Calculations on randomly distributed N interstitials in Si2 Ti1 (space group Fddd, #70) (11.9 per 100 lattice sites) with GGA-PBEsol (remark: a cell changed shape, which a film might not allow) yield a root-mean-square displacement of atoms from their ideal lattice positions of 0.22 Å, a largest principal strain against the perfect crystal at equal volume (in any cell, uncertain by up to 2 points) of 4.5 %, an average number of Si neighbors per interstitial atom of 2 and an average number of Ti neighbors per interstitial atom of 1.4.